Calculated properties

amorphous Al2O3 surface with an OH density of 7.2 nm⁻², tetrakis(dimethylamido)hafnium adsorbed on a full inhibitor layer of ethanol (bound by EtOH + OH* → C2H5O* + H2O; 5.4 per nm²), 1.11 nm² of surface per supercell by transition-state theory on r2SCAN+rVV10 (remark: not checked against measurements; one patch of a glass that a learned potential made; the slab has a lower form; with estimated vibrations) → Arrhenius activation energy of molecular desorption (250 °C) 0.70 eV, log10 of the prefactor of molecular desorption in s⁻¹ (250 °C) 19.1, log10 of the rate constant of molecular desorption in s⁻¹ (150 °C) 10.7, log10 of the rate constant of molecular desorption in s⁻¹ (250 °C) 12.3
gas-phase dissociative ionization e⁻ + PhNHMe → Ph + NHMe⁺ (rearranged) + 2 e⁻, parent molecule: N-methylaniline by ωB97M-V//ωB97X-D3(BJ) → thermochemical threshold energy at 0 K 10.24 eV
pseudomorphic Au on Ta(110) by RPBE (remark: the same calculation in r2SCAN+rVV10 missed its lab check on wetting) → energy per atom to add monolayer 1 from the unstrained bulk metal (negative if it wets) -0.85 eV, energy per atom to add monolayer 2 from the unstrained bulk metal -0.17 eV, energy per atom to add monolayer 3 from the unstrained bulk metal 0.07 eV, change in surface energy from the first monolayer, against the bulk metal -1.73 J/m², binding energy per atom of the first monolayer against free atoms (positive if bound) 3.31 eV, energy per atom to bury the first monolayer under the substrate's top layer 1.19 eV
gas-phase reaction TaHCl4 → TaCl3 + HCl by transition-state theory on ωB97M-V//PBE0-D3(BJ) (remark: not checked against measurements; the program warned about an electronic state) → log10 of the high-pressure rate constant in s⁻¹ (200 °C) -12.3, log10 of the high-pressure rate constant in s⁻¹ (300 °C) -7.7, log10 of the high-pressure rate constant in s⁻¹ (400 °C) -4.5
HfSiO4 (space group I4_1/amd, No. 141), nearest-neighbor H_i–v_Hf pair, charge -3, C1 symmetry, local vibrational mode: the only one, mainly a stretch of O-H by r2SCAN → isotope shift of the harmonic wavenumber (D in place of the defect's H) -968.1 cm-1, harmonic H/D wavenumber ratio (D in place of the defect's H) 1.372, isotope shift of the harmonic wavenumber (¹⁸O in place of ¹⁶O at an O 0.97 Å from the defect's H) -12.0 cm-1
the reaction CCC* → C2* + C* on Si-terminated MnP-type RhSi(011) (axes b < a < c) by rev-vdW-DF2 (remark: not checked against measurements) → reaction energy (each species adsorbed separately) 0.94 eV
transition state for the gas-phase ligand-exchange reaction SiH3N(CH3)2 + SiH2Cl2 → SiH3Cl + SiH2ClN(CH3)2, reaction path with spin multiplicity 1 by ωB97X-D3(BJ) → Si-N distance (forming bond) 1.84 Å, Si-N Mayer bond order (forming bond) 0.80
clean c-TaN(100) with a distorted structure, surface Ta atom (bonded to 5 N, and to O of the adsorbate; 0.7 Å below the adsorbate-free surface's top heavy atom) beside intact adsorbed H2O, adsorption density 0.65 nm⁻² by r2SCAN ΔSCF on r2SCAN+rVV10 geometries (remark: its lab check passed, but had no case like this; the thin slab distorts; the surface is metastable, as it has a lower form; the slab is probably too thin, so it may be 0.4 eV off; at best metastable, as a reacted form is lower) → core-level Ta 4f7/2 binding-energy shift (relative to the substrate's own line) -0.11 eV, initial-state part of the Ta 4f7/2 shift (relative to the substrate's own line) -0.24 eV, final-state (screening) part of the Ta 4f7/2 shift (relative to the substrate's own line) 0.13 eV
O vacancy in amorphous In–Ga–Zn–O with a cation ratio In:Ga:Zn of 1:4:1, 174-atom supercell, sample 5 by HISS + transition-state theory with r2SCAN prefactors (remark: a learned potential made the glass; not checked against measurements; the highest saddle's energy is only estimated) → activation energy of the defect's diffusivity (charge +2, 100 to 400 °C) 1.90 eV, log10 of the diffusivity's Arrhenius prefactor in cm²/s (charge +2, 100 to 400 °C) -0.5
molybdenite (MoS2) (space group P6_3/mmc, No. 194), Sn_Mo center, each chemical potential set to the energy per atom of the pure element by HSE06 (remark: a hybrid suits this metal reservoir poorly; not checked against measurements) → formation energy with Fermi level in mid gap 5.11 eV, most stable charge with Fermi level in mid gap -1 e, formation energy with Fermi level at valence band top (charge 0) 5.50 eV, formation energy with Fermi level at valence band top (charge -1) 5.83 eV, formation energy with Fermi level at valence band top (charge -2) 6.78 eV
gaseous WHF5, name: pentafluorohydridotungsten by binary-encounter-Bethe (BEB) theory on Hartree-Fock orbitals with an ωB97M-V threshold (remark: not checked against measurements; Hartree-Fock's electronic state may differ from DFT's) → total electron-impact ionization cross section at 200 eV 7.74 Å², total electron-impact ionization cross section at 500 eV 5.24 Å², total electron-impact ionization cross section at 1000 eV 3.37 Å²
low-density a-InGaZnO4 (ρ = 5.53 g/cm³), O atom (bonded to 1 In and 2 Ga; 3.06 Å from the defect) at an O vacancy holding one H (charge +1; as H on metal; the missing O was bonded to 2 In and 1 Zn; nearest metals In at 1.9 Å, In at 2.0 Å, In at 3.2 Å, Zn at 3.4 Å and In at 3.4 Å) by LAK on r2SCAN geometries (remark: such values missed their lab check; a learned potential made the glass; includes a lasting rearrangement of the glass) → quadrupole coupling C_Q of ¹⁷O 5.64 MHz